Calculated properties

monoclinic AgBaCuO4 in C2/m | r2SCAN meta-GGA | magnetization M 0.00 μB per atom
TlAl(SO4)2 in R-3m | r2SCAN+rVV10 | volume per atom 13.4 A^3/atom
CsRbO in Pnma | HSE06 hybrid DFT | theoretical E_g^dir 1.97 eV
D019 Fe3Ge | r2SCAN meta-GGA | formation energy per atom -0.04 eV atom⁻¹
monoclinic Sr2SiO3(CO3) in P21 | r2SCAN meta-GGA | volume per atom 13.9 A^3/atom
cubic Co2TaGa in Fm-3m, transition: Curie | PBE linear response, Monte Carlo | Curie temperature from linear-response exchange parameters 439 K
monoclinic Tl3BiCl6 in P21/c | DD-RSH-CAM with spin-orbit coupling | theoretical energy band gap 3.48 eV
orthorhombic MoGaB in Cmcm | r2SCAN meta-GGA | formation energy per atom -0.32 eV atom⁻¹
orthorhombic SrSnCl4 in Pmc21 | r2SCAN+rVV10 | magnetization M 0.00 μB per atom
monoclinic Si(TeO3)2 in P21/c | DFT (PBE) | theoretical E_g^dir 3.33 eV
orthorhombic Ag5Mg2F7 in Cmmm | r2SCAN meta-GGA | formation energy per atom -2.07 eV atom⁻¹
rhombohedral BaSrHg2O4 in R-3m | r2SCAN meta-GGA | volume per atom 22.0 A^3/atom
CsBSe3 in P21/c | r2SCAN+rVV10 | K_0 18 GPa
hexagonal HgCr2Se4 in P63mc | r2SCAN meta-GGA | volume per atom 22.3 A^3/atom
rhombohedral KTiO2 in R-3m, double counting: following, kelvin: 600 | PBEsol+DMFT at 600 K, paramagnetic | band gap of the paramagnetic state from DMFT 0.0 eV | mass enhancement m*/m from DFT+DMFT 2.5 | γ per formula unit (DMFT) 17.6 mJ/(mol K²) | largest long-lived local moment along one axis in paramagnetic DMFT 0.6 Bohr magnetons | largest equal-time local moment along one axis in DMFT 1.34 Bohr magnetons
Sr2CaIr3 in P63/mmc | r2SCAN meta-GGA | magnetization M 0.00 μB per atom
orthorhombic TiCoB3 in Cmcm | r2SCAN meta-GGA | formation energy per atom -0.75 eV atom⁻¹
tetragonal PaTiAsH in P4/nmm | r2SCAN meta-GGA | crystallographic density D_x 9.21 g/cc | formation energy with respect to competing phases 41 meV atom⁻¹ | cohesive energy E_c 4.83 eV atom⁻¹ | electronic density of states at the Fermi level N(E_F) 0.64 per eV per atom
tetragonal VW6Os in I4/mmm | r2SCAN meta-GGA | magnetization M 0.00 μB per atom
orthorhombic LuCo2PH in Cmcm | r2SCAN meta-GGA | volume per atom 11.2 A^3/atom
triclinic Li3Fe6O10 in P1 | r2SCAN+U | theoretical energy band gap 0.96 eV
rhombohedral UHfTa2C4 in R-3m | r2SCAN meta-GGA | volume per atom 12.3 A^3/atom
hexagonal TlLuOS in P63mc | r2SCAN+rVV10 | crystallographic density D_x 8.71 g/cc | cohesive energy E_c 5.54 eV atom⁻¹
cubic Li2SrPb in Fm-3m | r2SCAN+rVV10 | magnetization M 0.00 μB per atom